AlFe2Ta (space group P4/mmm, #123) / r2SCAN / maximum local moment m_max 1.40 μB / μ_0M_s 0.00 T / absolute spin polarisation at the Fermi level 0.00 % / energy of the lowest non-ferromagnetic order relative to the ferromagnetic state -51 meV per magnetic atom
Tb3Ni6Sn5 (space group Immm) / r2SCAN / D_calc 9.27 g/cm³ / energy relative to competing phases 12 meV/atom / density of states at the Fermi level 0.82 per eV per atom
BeIn2Te4 (space group I-4, #82) / the RPA on the bulk modulus (on r2SCAN's orbitals) / bulk modulus in the random-phase approximation 34.9 GPa
Ba3MnN3 (space group P63/m), (11-22) surface / r2SCAN / surface energy per unit area 0.56 J m-2